DFT results

chromium difluoride (C2/m, monoclinic) by PBE -> net moment 1.3 μB/atom
ReSbO₆ (Ima2, orthorhombic) by r2SCAN -> net moment 0.0 μB/atom
LaSiSb (Cmcm, orthorhombic) by r²SCAN+rVV10 -> net moment 0.0 μB/atom
Ta₂BaCsS₆ (Cm, monoclinic) by r2SCAN -> net moment 0.0 μB/atom
FeAlMoO6 (Immm) by PBE -> net moment 0.0 μB/atom
CdPbCs₂F₆ (Fm3̄m, cubic) by PBE0 -> net moment 0.0 μB/atom
MnReSc (Imma, orthorhombic) by r2SCAN -> net moment 0.0 μB/atom
MgO2 (Pa-3) by r2SCAN -> net moment 0.0 μB/atom